| Crystal | Symmetry | System | Theory | Result | measured |
|---|---|---|---|---|---|
| LaLuO3 | No. 161 | - | DFT (r2SCAN) | mass per unit volume 8.01 g cm⁻³; signed distance to the hull of all other phases (positive above) 22 meV/atom; E_coh 7.12 eV/atom | - |
| Nd3CuAl5 | No. 189 | non-spin-polarized | DFT (r2SCAN) | mass per unit volume 5.30 g cm⁻³; total DOS at the Fermi energy 0.545 per eV per atom | - |
| PbNiTeO6 | P312 | - | r²SCAN+U | mass per unit volume 6.81 g cm⁻³; signed distance to the hull of all other phases (positive above) 49 meV/atom | - |
| NaBaVO4 | No. 156 | - | DFT (r2SCAN) | mass per unit volume 4.26 g cm⁻³; signed distance to the hull of all other phases (positive above) 20 meV/atom; E_coh 5.55 eV/atom | - |
| Na2BaV4N8 | No. 99 | - | DFT (r2SCAN) | mass per unit volume 3.75 g cm⁻³; signed distance to the hull of all other phases (positive above) 73 meV/atom; E_coh 5.02 eV/atom | - |
| demicheleite-(Cl) (BiSCl) | No. 62 | - | r²SCAN+rVV10 | mass per unit volume 5.81 g cm⁻³; signed distance to the hull of all other phases (positive above) 14 meV/atom; E_coh 3.13 eV/atom | density 6.04 g/cm³ (298 K, X-ray) |
| Ag8Cr3O13 | No. 81 | - | r²SCAN+U | mass per unit volume 5.70 g cm⁻³ | - |
| AuInCl6 | No. 5 | non-spin-polarized | r²SCAN+rVV10 | mass per unit volume 4.07 g cm⁻³; E_coh 2.71 eV/atom | - |
| ThFeH6 | No. 166 | - | DFT (r2SCAN) | mass per unit volume 7.35 g cm⁻³; signed distance to the hull of all other phases (positive above) 102 meV/atom; E_coh 3.39 eV/atom | - |
| CsPb5F11 | No. 8 | - | DFT (r2SCAN) | mass per unit volume 6.92 g cm⁻³; signed distance to the hull of all other phases (positive above) 30 meV/atom; E_coh 4.01 eV/atom | - |
| LaYSe3 | No. 62 | - | DFT (r2SCAN) | mass per unit volume 5.51 g cm⁻³; signed distance to the hull of all other phases (positive above) 5 meV/atom; E_coh 5.41 eV/atom | - |
| CoAl3O6 | No. 146 | - | r²SCAN+U | mass per unit volume 4.60 g cm⁻³; signed distance to the hull of all other phases (positive above) 22 meV/atom | - |
| Hf2PON | P3m1 | - | DFT (r2SCAN) | mass per unit volume 9.88 g cm⁻³; signed distance to the hull of all other phases (positive above) 38 meV/atom; E_coh 6.96 eV/atom | - |
| Zr3Ga9H | P-3m1 | - | DFT (r2SCAN) | mass per unit volume 7.17 g cm⁻³; E_coh 3.81 eV/atom; total DOS at the Fermi energy 0.29 per eV per atom | - |
| LiHf2Os3Si3 | No. 38 | - | DFT (r2SCAN) | mass per unit volume 12.68 g cm⁻³; E_coh 6.52 eV/atom; total DOS at the Fermi energy 0.186 per eV per atom | - |
| Si2O3Cl2 | No. 150 | - | BEEF-vdW | mass per unit volume 1.73 g cm⁻³ | - |
| NaLuTiO4 | No. 113 | - | r²SCAN+rVV10 | mass per unit volume 6.06 g cm⁻³; signed distance to the hull of all other phases (positive above) 15 meV/atom; E_coh 6.44 eV/atom | - |
| SrLa2S2F4 | No. 139 | - | DFT (r2SCAN) | mass per unit volume 5.15 g cm⁻³; signed distance to the hull of all other phases (positive above) 1 meV/atom; E_coh 5.84 eV/atom | - |
| PbLu2Se4 | No. 62 | - | r²SCAN+rVV10 | mass per unit volume 7.88 g cm⁻³; signed distance to the hull of all other phases (positive above) 4 meV/atom; E_coh 4.98 eV/atom | density 7.8206 g/cm³ (orthorhombic, calculated from X-ray cell) |
| LiBaIn2I5 | No. 36 | - | r²SCAN+rVV10 | mass per unit volume 4.89 g cm⁻³; signed distance to the hull of all other phases (positive above) 33 meV/atom; E_coh 3.00 eV/atom | - |
| CaLa2PtGe2 | No. 63 | - | DFT (r2SCAN) | mass per unit volume 7.00 g cm⁻³; signed distance to the hull of all other phases (positive above) 56 meV/atom; E_coh 4.88 eV/atom; total DOS at the Fermi energy 0.44 per eV per atom | - |
| RaPdP | No. 198 | - | DFT (PBEsol) | mass per unit volume 8.33 g cm⁻³; total DOS at the Fermi energy 0.34 per eV per atom | - |
| ScPd3B | No. 221 | - | r²SCAN+rVV10 | mass per unit volume 8.49 g cm⁻³; E_coh 5.30 eV/atom; total DOS at the Fermi energy 0.568 per eV per atom | - |
| BaIr2B2H | P4/mmm | - | DFT (r2SCAN) | mass per unit volume 10.07 g cm⁻³; signed distance to the hull of all other phases (positive above) 45 meV/atom; E_coh 5.73 eV/atom; total DOS at the Fermi energy 0.42 per eV per atom | - |